Within GGA-PBEsol, ordered Ge0.2Si0.8 (space group #12) is found to have a unit-cell edge length a of 6.710 Å, a cell length b of 3.876 Å and a length of lattice vector c of 15.94 Å.
Within GGA-PBEsol, a P dopant on an O site (P_{O}) (next to 1 Ge, 1 Si and 1 Sn) in Sn2SiGeO8 (space group #71) (1 in 16) (remark: doubtful) is found to have a computed widest gap in the density of states around E_F of 0.212 eV.
A (11-20)-oriented surface of potassium zinc phosphide K4ZnP2 (space group #166) (8.5 Å film) was studied in PBE+D3, where its ionization energy equals 2.78 eV.
Neutral interstitial Co (Co_{i}) in cobalt nickel silicide CoNiSi4 (space group #166) (24-atom cell) was studied in GGA-PBE, where its average DOS within approximately ±0.4 eV of the Fermi level equals 0.217 states/eV per atom.
Sn substituting for As (site 1 of 2) in Ga2AsSb (space group Pmm2) (1 in 6) was studied in MACE-MPA-0 (machine-learned potential), where its substitutional energy equals 0.84 eV.
the (11-20) ordered Ga0.5Al0.5P surface (space group #156) (7.8 Å film) was studied in GGA-PBEsol, where its ionization energy equals 5.66 eV.
the (0001) D019 Mg0.25Cd0.75 surface (space group #194) (7.5 Å film) was studied in LDA (remark: doubtful: it includes the strain energy of another functional's geometry), where its surface energy γ equals 0.71 J/m².
Within GGA-PBEsol, the hafnium titanium carbide HfTiC (space group #160) is found to have a unit-cell edge length a of 3.170 Å, a length of lattice vector c of 14.90 Å, a D_calc of 9.155 g/cc, a mean nearest-neighbour distance of 2.159 Å and a separation of the closest pair of atoms of 2.109 Å.